- hexagonal Co₂PBr (112̄0) surface in P6̄m2, no. 187, 6.5 Å thick layer: DFT-PBEsol (remark: doubtful: it includes the strain energy of another functional's geometry) specific surface energy 1.17 J m⁻²
- PtInAl in I-4m2, under +3.6% of biaxial strain in the (001) plane: DFT-PBEsol density of states within about 0.4 eV of the Fermi energy 0.392 states/eV per atom